Simulation summary

Calculations on GaCrO3 (space group C2/c) with r2SCAN+U yield an E_above_hull of 1 meV per atom and a ρ_calc of 5.35 g/cm3.

Calculations on TiAt2 (space group P-3m1) with r2SCAN+rVV10 yield a one-dimensional rms displacement of Ti atoms at 298 K of 0.137 Å and a one-dimensional rms displacement of At atoms at 298 K of 0.132 Å.

Calculations on MoSi2-type Hf2Cu (space group I4/mmm) with r²SCAN yield a Drude plasma frequency in the a direction of 3.8 eV and a plasma energy along the c axis of 3.0 eV.

With r2SCAN+rVV10, we obtain for Sr6TeSe3S2 (space group C2/m) (at 300 K) a κph ∥ a of 4.7 W m-1 K-1, a b-axis lattice thermal conductivity of 5.5 W m-1 K-1 and a κL along c of 4.7 W m-1 K-1.